Computed values

Task: estimate the rev-vdW-DF2 result for the (11-20) facet of Ba1 Rh2 Zn1 (R3m, rhombohedral) (8.7 Å thick film).
Answer: density of states within about 0.2 eV of the Fermi energy 1.095 states/eV per atom

Q: What does DFT (PBEsol) give for D022 NbPd3 (I4/mmm, tetragonal)?
A: The density of states within about 0.4 eV of the Fermi energy is 0.500 states/eV per atom.

Task: estimate the sX-LDA result for an isolated sheet of I4 Li1 Sc1 (C2/m, monoclinic) (1 monolayer).
Answer: computed E_g 2.36 eV

Q: What does DFT (PBEsol) give for the (110) facet of Be1 Te2 Zn1 (I-42d, tetragonal) (10.3 Å thick film)?
A: The computed smallest direct gap is 2.061 eV.

Q: What does DFT (r2SCAN) give for a (110) film of Sc2FePt (about 11 Å thick, with Cu for the outermost Fe)?
A: The work function is 3.85 eV.

Q: What does DFT (r2SCAN) give for the Cr_Si defect in Heusler-type trimanganese silicide (1 out of 8) (remark: doubtful)?
A: The density of states within about 0.4 eV of the Fermi energy is 0.837 states/eV per atom.

Q: What does DFT (r2SCAN) give for Na6 P2 Sb1 Se7 (Cm, monoclinic) (pair in the middle configuration)?
A: The closest separation of the Sb atom pair is 5.102 angstrom.

Q: What does DFT (PBEsol) give for the Se_Sb defect in As3 In5 N1 Sb1 (R3m, rhombohedral) (1 out of 4)?
A: The substitution energy is -1.01 eV.

Q: What does HSE12 give for the (100) surface of Fe3Al2B2 (Cmmm) (4.3 Å film) (remark: doubtful)?
A: The work function is 4.20 eV.

Task: estimate the MACE-MPA-0 (machine-learned potential) result for the (100) facet of Ru2 Si2 Sm1 (I4/mmm, tetragonal) (4.2 Å thick film).
Answer: surface energy 1.77 J/m2

Q: What does rVV10 give for the Bi_Se defect (next to 2 Pt and 1 Sn) in Pt1 Se4 Sn1 (C2/m, monoclinic) (1 out of 24)?
A: The substitution energy is 0.75 eV.

Task: estimate the HSE12s result for the (10-10) facet of NiAs-type niobium(II) sulfide (P63/mmc, hexagonal) (16.9 Å thick film).
Answer: work function 3.99 eV

Task: estimate the MS0 result for the P_Se defect in a sheet of ordered HfS1.5Se0.5 (1 out of 6) (remark: doubtful).
Answer: work function 6.53 eV

Q: What does HSEsol give for a sheet of MgSn3O4 (I4mm) (1 layer)?
A: The computed E_g is 1.69 eV.

Task: estimate the AM05 result for a neutral In interstitial in Y4Ni2InSn4 (P-1) (33-atom cell, from the pure elements) (remark: doubtful: it includes the strain energy of another functional's geometry).
Answer: formation energy E_f 1.09 eV

Task: estimate the DD-RSH-CAM result for the Mg_Sr defect (8-fold site) in tristrontium tungstate (P21/c, monoclinic) (doped with 16.7% magnesium).
Answer: computed widest gap in the density of states around E_F 6.087 eV and computed electronic gap between occupied and empty levels 6.087 eV

Q: What does hybrid DFT (HSE06) give for the (100) facet of Cd1 Sn4 Te5 (I4/mmm, tetragonal) (8.8 Å thick film)?
A: The IP is 4.77 eV.

Q: What does DFT (LDA) give for the (100) facet of Al1 Hf2 Si2 (Immm, orthorhombic) (9.6 Å thick film)?
A: The density of states within about 0.2 eV of the Fermi energy is 0.522 states/eV per atom.

Q: What does DFT (PBEsol) give for the Ga_Au[0] defect (5-fold site) in Ag1 Au3 Ba2 Ga4 (P-4m2, tetragonal) (calculated in a cell of 30 atoms)?
A: The density of states within about 0.4 eV of the Fermi energy is 0.519 states/eV per atom.

Q: What does DFT (PBEsol) give for Ga1 Hf3 O1 (Cmcm, orthorhombic)?
A: The ΔE_f is -1.33 eV atom⁻¹.

Task: estimate the DFT (PBEsol) result for Ni2 Pd1 Si2 (P4/mbm, tetragonal).
Answer: density of states within about 0.4 eV of the Fermi energy 0.179 states/eV per atom

Q: What does OFR2 give for TaSn2S3Se3 (P3m1)?
A: The density of states within about 0.4 eV of the Fermi energy is 0.251 states/eV per atom.

Task: estimate the DFT (PBEsol) result for the (010) facet of Ge4 Si1 Sn1 (Cm, monoclinic) (H-passivated thin film, t = 6.1 Å).
Answer: IP 4.59 eV

Q: What does v2-sregTM give for C3 Hf1 Nb2 (P-3m1, trigonal)?
A: The density of states within about 0.4 eV of the Fermi energy is 0.303 states/eV per atom.

Task: estimate the PET-OMat-S (machine-learned potential) result for the Au_Sc defect in wolframite-type scandium orthotantalate (1 out of 4).
Answer: substitution energy 10.54 eV

Task: estimate the r2SCAN+rVV10 result for the (100) surface of YCo2BGe (I4mm) (5.6 Å film).
Answer: work function 4.20 eV

Task: estimate the BLYP result for Fe3Ga2 (R-3m).
Answer: total magnetic moment per atom 1.25 Bohr magnetons per atom

Q: What does DFT (PBEsol) give for Ga11 Ge1 Hf12 Ta8 (Amm2, orthorhombic)?
A: The density of states within about 0.4 eV of the Fermi energy is 0.508 states/eV per atom.

Task: estimate the hybrid DFT (HSE06) result for the (010) facet of Co1 Sn1 Ti1 (Pnma, orthorhombic) (8.1 Å thick film).
Answer: work function 4.14 eV

Task: estimate the DFT (r2SCAN) result for the Pb_Te defect (site 4 of 5) in In7 Te10 (R32, rhombohedral) (1 out of 20).
Answer: computed widest gap in the density of states around E_F 1.093 eV and computed electronic gap between occupied and empty levels 1.093 eV

Q: What does HISS+SOC give for Ba4 Bi1 O1 P1 (I4mm, tetragonal)?
A: The CBM effective mass is 0.25 m0.

Task: estimate the DFT (r2SCAN) result for the (110) facet of Ni1 Sc1 Sn1 (F-43m, cubic) (6.5 Å thick film).
Answer: work function 3.85 eV